{"formula": "rutile SnO2", "sg": "P42/mnm", "case": "Ga on Sn's site next to Sb on Sn's site, charge +1, spin 1/2, about Cs symmetry, nucleus: Sb with 6 O at 1.97 to 2.01 Å, part of the defect, 4.88 Å from the atom with the most spin", "xc": "r2SCAN on HSE06 geometries", "quadrupole coupling eQVzz/h of ¹²¹Sb [MHz]": 64.0, "net spin on the atom (in its Voronoi cell) [electrons]": 0.000}